Calculated properties

| Crystal | System | Functional | Remark | E_ads − E_ads(clean surface), positive if weaker [eV] |
|---|---|---|---|---|
| (CH3)3CNH2 adsorbed on Rh(111) precovered with 1.9 (MeCp) per nm² | 1.57 nm² cell | RPBE//rev-vdW-DF2 | the same calculation in rev-vdW-DF2 missed its lab check on clean surfaces; the clean surface's cell may differ in width | 0.47 |
| CH₃ on Ru(0001) with 3.1 Me-amd nm⁻² preadsorbed | 1.59 nm² cell, Me-amd: N,N'-dimethylacetamidinate | r²SCAN+rVV10//rev-vdW-DF2 | the same calculation in rev-vdW-DF2 missed its lab check on clean surfaces; the clean surface's cell may differ in width | 0.60 |
| atomic N adsorbed on Ir(111) precovered with 1.9 hfac per nm² | 1.61 nm² cell, hfac: hexafluoroacetylacetonate | optB88-vdW//rev-vdW-DF2 | the same calculation in rev-vdW-DF2 missed its lab check on clean surfaces; the clean surface's cell may differ in width | 0.09 |
| Al(CH₃)₃ on Mo(321) with 7.2 preadsorbed CH₃ per nm² | 1.11 nm² cell | RPBE//rev-vdW-DF2 | the same calculation in rev-vdW-DF2 missed its lab check on clean surfaces; it may split as it lands; an adsorbed state may be short-lived; the search may have missed a lower arrangement of the layer; it binds differently on the clean surface | 1.47 |
| SiH₄ on the N(CH₃)₂-modified TaSi₂(101̄2) slab (silicon termination, initial N(CH₃)₂ surface density 3.9 per nm²) | 1.53 nm² cell | optB88-vdW//rev-vdW-DF2 | the same calculation in rev-vdW-DF2 missed its lab check on clean surfaces; the layer rearranges into a higher form than its reference, and a lower one may exist; an adsorbed state may be short-lived | 0.53 |
| SiH₃N(CH₃)₂ coadsorbed with a pre-existing acetylacetonate adlayer (2.6 acac per nm²) on a Co/Si-terminated CoSi(100) slab | 1.56 nm² cell, acac: acetylacetonate | RPBE//rev-vdW-DF2 | the same calculation in rev-vdW-DF2 missed its lab check on clean surfaces; it may split as it lands; an adsorbed state may be short-lived; the clean surface's cell may differ in width; it binds differently on the clean surface | 0.99 |
| SiH2Cl2 adsorbed on Ni-terminated δ-Ni2Si(100) (axes b < a < c) precovered with 22.9 Ni per nm² | 1.05 nm² cell | rev-vdW-DF2 | this method missed its lab check on clean surfaces; an adsorbed state may be short-lived; it may split as it lands; it binds differently on the clean surface | 0.88 |
| H atom on Cp-precovered (3.0 nm⁻²) Al/Sc-terminated Al₃Sc(111) | 2.03 nm² cell | RPBE//rev-vdW-DF2 | the same calculation in rev-vdW-DF2 missed its lab check on clean surfaces; the surface itself rearranges; may include a further rebuilding of the surface; the clean surface's cell may differ in width | 0.09 |
| SiH₂I(ads) on Si-terminated t-WSi₂(112) (Br precoverage = 6.4 nm⁻²) | 1.24 nm² cell | optB88-vdW//rev-vdW-DF2 | the same calculation in rev-vdW-DF2 missed its lab check on clean surfaces; the surface itself rearranges; the layer rearranges into a higher form than its reference, and a lower one may exist; an adsorbed state may be short-lived; the layer has a lower arrangement that the search missed | 1.20 |